Computed values

Task: estimate the LAK on r²SCAN geometries result for an O atom (bonded to 2 In, 1 Ga and 1 Zn; 3.46 Å from the defect) at an O vacancy holding one H (charge +1; as H on metal; the missing O was bonded to 2 In and 2 Zn; nearest metals Zn at 2.0 Å, In at 2.2 Å, In at 2.2 Å, Zn at 2.5 Å and Zn at 3.5 Å) in a-In–Ga–Zn–O with cation ratio In:Ga:Zn = 2:1:1 (remark: such values missed their lab check; a learned potential made the glass).
Answer: ¹⁷O NMR quadrupolar coupling parameter C_Q -3.40 MHz

Task: estimate the r2SCAN meta-GGA result for an O atom (bonded to 1 In, 1 Ga and 2 Zn at 1.83 to 2.28 Å) in InGaZnO4 with an amorphous structure (melt-quench model no. 2, without defects) (remark: such values missed their lab check; a learned potential made the glass).
Answer: ¹⁷O NMR quadrupolar coupling parameter C_Q 2.06 MHz and EFG tensor asymmetry 0.32

Q: What does r²SCAN with semicore states give for an O atom (bonded to 1 In and 3 Zn at 1.91 to 2.14 Å) in a-In–Ga–Zn–O with cation ratio In:Ga:Zn = 1:1:4 (melt-quench model no. 4, without defects) (remark: such values missed their lab check; a learned potential made the glass)?
A: The ¹⁷O NMR quadrupolar coupling parameter C_Q is -3.60 MHz.

Task: estimate the r2SCAN meta-GGA result for an O atom (bonded to 2 In, 1 Ga and 1 Zn at 1.89 to 2.27 Å) in a-In–Ga–Zn–O with cation ratio In:Ga:Zn = 5:1:3 (melt-quench model no. 3, without defects) (remark: such values missed their lab check; a learned potential made the glass).
Answer: ¹⁷O NMR quadrupolar coupling parameter C_Q 2.03 MHz and EFG tensor asymmetry 0.39